DFT results

## Ta₃TeI₃Br₄ [P3m1, no. 156]
r2SCAN+rVV10 results
nearest neighbours (Ta–Br): 2.57 Å
nearest neighbours (Ta–Te): 2.70 Å
nearest neighbours (Ta–I): 2.86 Å

## W₂Ba₃O₉ [R3̄c, no. 167]
r2SCAN results
nearest neighbours (W–O): 1.81 Å
nearest neighbours (Ba–O): 2.82 Å

## C₅H₄AgN₂O₆Re [P2₁/c, no. 14]
r2SCAN+rVV10 results
nearest neighbours (O–H): 1.01 Å
nearest neighbours (C–H): 1.08 Å
nearest neighbours (C–O): 1.22 Å
nearest neighbours (C–N): 1.33 Å
nearest neighbours (Re–O): 1.72 Å
nearest neighbours (Ag–N): 2.23 Å

## ε-InSe
r2SCAN+rVV10 results
nearest neighbours (In–Se): 2.64 Å